Calculated properties

1. Fd-3m ZrMo2(110) on Fm-3m HgF2(110): r²SCAN+rVV10 with HSE06 band edges (remark: this method failed a lab check: a barrier's change between two metals on one substrate) Schottky barrier Φ_n -0.0695 eV, Schottky barrier Φ_p 2.55 eV
2. Rh(001) on Al2O3(0001) (corundum structure): r²SCAN+rVV10 with HSE06 band edges Schottky barrier Φ_n 5.48 eV
3. fcc platinum(110) contact on perovskite calcium stannate (100), coincidence cell 2: r²SCAN+rVV10 with HSE06 band edges (remark: this method failed a lab check: a barrier's change between two metals on one substrate) Schottky barrier Φ_n 1.72 eV, Schottky barrier Φ_p 2.49 eV
4. Fm-3m Cu(111) on Fm-3m ThO2(111): r²SCAN+rVV10 with HSE06 band edges (remark: this method failed a lab check: a barrier's change between two metals on one substrate) Schottky barrier Φ_n 2.36 eV, Schottky barrier Φ_p 3.67 eV
5. P21/c MoO2(10-1) on R-3c LaAlO3(0001): r²SCAN+rVV10 with HSE06 band edges (remark: this method failed a lab check: a barrier's change between two metals on one substrate) Schottky barrier Φ_n 2.45 eV, Schottky barrier Φ_p 2.80 eV
6. P-3m1 NiTe2(0001) on P63mc ZnO(0001)A: r²SCAN+rVV10 with HSE06 band edges (remark: this method failed a lab check: a barrier's change between two metals on one substrate) Schottky barrier Φ_n 0.133 eV, Schottky barrier Φ_p 2.39 eV
7. tetragonal Ti5Se4(100) contact on cubic SiGe(110): r²SCAN+rVV10 with HSE06 band edges (remark: this method failed a lab check: a barrier's change between two metals on one substrate) Schottky barrier Φ_n 0.741 eV, Schottky barrier Φ_p 0.267 eV
8. lanthanum disilicide/boron phosphide (001) Schottky contact: r²SCAN with HSE06 band edges (remark: this method failed a lab check: a barrier's change between two contacts on one III–V crystal; this method failed a lab check: a barrier's change between two nitrides or other such compounds on Si or Ge) Schottky barrier Φ_n 0.845 eV, Schottky barrier Φ_p 1.10 eV